First-principles data

α-cristobalite SiO2(101) surface with 4.9 single silanol groups per nm², band of the torsion of OH bonded to Si (one mode per cell) at the reacting site before the step O-HfCl3* + tBuOH → O-HfCl2(OtBu)* + HCl (earlier: HfCl4 binds at O-H and loses Cl as HCl), cell area 1.6 nm²; rev-vdW-DF2 (remark: such values missed their lab check in r2SCAN+rVV10); harmonic wavenumber: 501 cm-1